DFT results

| Crystal | Symmetry | Theory | Remark | Result |
|---|---|---|---|---|
| AlB2-type YB2 | P6/mmm | LDA | without LO-TO splitting | highest optical phonon frequency at Γ 634 1/cm |
| tetragonal CaMgO2 (calcium magnesium oxide) | P4/mmm | LDA | doubtful: it includes the strain energy of another functional's geometry | alloy formation enthalpy from the Fm-3m parent compounds CaO and MgO 156.5 meV/atom |